* SO2 (space group Aea2): r²SCAN+rVV10 calculated E_gap 2.8 eV